With r2SCAN+U, we obtain for orthorhombic CePO4 (space group Cmcm) (remark: the magnetic order is undecided) a largest local moment of 0.95 Bohr magnetons, a net magnetization of 0.17 T and a FM stabilisation energy against the most favourable competing order of 0.0 meV per magnetic atom.